First-principles data

compound; system; functional; remark; nuclear quadrupole coupling constant CQ of ⁷³Ge [MHz]
rutile germanium dioxide; N(O)–N(O) pair, charge +1, spin 1/2, about C1 symmetry, nucleus: Ge with 5 O at 1.84 to 1.93 Å and 1 N at 1.93 Å, 1.93 Å from the atom with the most spin; DD-PBE0 on HSE06 geometries; "this charge is never the stable one; the sign means little, as η is near 1"; -27.8